Calculated properties

Formula	Case	Functional	Remark	Result
low-density amorphous structure of InGaZnO4 at 5.24 grams per cubic centimetre	In atom (bonded to 5 O; 3.47 Å from the defect) at interstitial H (charge -1; as a hydroxyl; nearest metals Zn at 2.7 Å, In at 2.7 Å, Ga at 3.0 Å, Ga at 3.1 Å and In at 3.2 Å)	r2SCAN	such values missed their lab check, which had only other elements; a learned potential made the glass; metals trap two of the electrons, and in HSE06 such forms are almost never as stable as charge +1; includes a lasting rearrangement of the glass	¹¹⁵In NQCC (C_Q) 216 MHz; ηQ 0.81
amorphous HfO2 with 6.7 OH per nm²	tetrakis(dimethylamido)hafnium adsorbed on a full inhibitor layer of trimethoxy(phenyl)silane (bound by SiPh(OMe)3 + H* → SiC8H11O2* + CH4O; 2.5 per nm²), 1.19 nm² cell	rev-vdW-DF2//r2SCAN+rVV10	not checked against measurements; one patch of a glass that a learned potential made	adsorption energy of the intact molecule, negative when bound -0.71 eV